Simulation summary

Within HISS, a Ga vacancy with added 3 H near the interface of Al2O3 on As-terminated In0.5Ga0.5As(001) (5.4 Å deep in In0.5Ga0.5As, interface 1, top As-terminated In0.5Ga0.5As(001)/Al2O3 interface) (remark: one site in one model; a metastable level in HSE06; the same calculation in HSE06 missed its lab check) is found to have a +2/+1 CTL relative to the In0.5Ga0.5As VBM of 0.27 eV.